Simulation summary

crystal, system, method, highest local vibrational mode (LVM) frequency with only this atom allowed to move [cm⁻¹], single-atom vibrational frequency along the axis of intermediate stiffness with all other atoms frozen [cm⁻¹], single-atom vibrational frequency in the softest direction with all other atoms frozen [cm⁻¹]
4H-carborundum, "vanadium substituting for Si adjacent to a H interstitial defect, 4H polytype, charge +1, C1 but nearly Cs symmetry, atom: the defect's H, with 1 C and 1 V as neighbours", r²SCAN, 2978, 803, 575
alpha-quartz silicon dioxide, "O_i defect, charge -2, C1 symmetry, atom: the defect's O, with 2 Si as neighbours", r²SCAN, 744, 680, 314